DFT results

N diffusion along the coincidence interface of Rh(111) with N-terminated WC-type TaN(0001), matched at 16:13 surface cells, rotated by 13.9°, TaN strained by 1.5% and 1.5% by r2SCAN meta-GGA (remark: this method missed its lab check; an idealized interface) -> E(substitutional N) − E(most stable N state there) 0.03 eV, ΔE(N_i) relative to the most stable N state there 0.00 eV